1. clean α-Al2O3(0001) slab, surface Al atom (bonded to 3 O, and to Cl of the adsorbate; 0.5 Å above the adsorbate-free surface's top heavy atom) beside the adsorbed product of the step SiMe3Cl → SiMe3* + Cl*, adsorbed at a surface density of 0.73 × 10¹⁴ per cm²: HSE06 ΔSCF on r2SCAN+rVV10 geometries (remark: its lab check passed, but had no case like this; its calibration, in a metal, may not carry over; the product may have lower forms) core-level Al 2p3/2 binding energy (from the vacuum level of the adsorbate-free surface, calibrated to one measured line) 77.82 eV